Within GGA-PBEsol, monoclinic Ga2InAlP3As (Pm) is found to have a unit-cell parameter a of 6.873 Å, a b of 3.965 Å and a c lattice constant of 6.884 Å.